Computed values

[r2SCAN+rVV10+SOC] AgCu4Bi [F-43m], Mg on the Ag site (MgAg), 1 in 4 (remark: doubtful): density of states within about 0.4 eV of the Fermi energy = 0.244 states/eV per atom
[HSE06] Ba7Al13 [P-3m1]: density of states within about 0.4 eV of the Fermi energy = 0.373 states/eV per atom
[v2-sregTM] Zr3Ti2NbN6 [P3m1], V substituting for Nb, 1 in 4: density of states within about 0.4 eV of the Fermi energy = 0.387 states/eV per atom, spin polarization P close to the Fermi level = 1.74 %, net magnetic moment of the simulation cell (spin only) = 1.155 Bohr magnetons, largest on-site spin moment = 1.506 Bohr magnetons
[r²SCAN] MgLaZn [P31m], Li on the Zn site (LiZn) (next to 6 La and 3 Mg), 1 in 9: density of states within about 0.4 eV of the Fermi energy = 0.808 states/eV per atom
[HSE06] FeCoSi [P-62m], Rh substituting for Co, 1 in 9: density of states within about 0.4 eV of the Fermi energy = 0.271 states/eV per atom, spin polarization P close to the Fermi level = -15.53 %, net magnetic moment of the simulation cell (spin only) = 32.99 Bohr magnetons, largest on-site spin moment = 2.958 Bohr magnetons
[r2SCAN+SOC] In3AsSb2 [C2/m], Te substituting for Sb (next to 5 In and 1 Sb), 1 in 8: density of states within about 0.4 eV of the Fermi energy = 0.361 states/eV per atom
[r²SCAN] alpha-Sn [Fd-3m], Fe substituting for Sn, 6.25% Fe: density of states within about 0.4 eV of the Fermi energy = 0.291 states/eV per atom, net magnetic moment of the simulation cell (spin only) = 3.657 Bohr magnetons, largest on-site spin moment = 3.357 Bohr magnetons
[PBEsol] BaSc2S3 [P-3m1]: density of states within about 0.4 eV of the Fermi energy = 0.434 states/eV per atom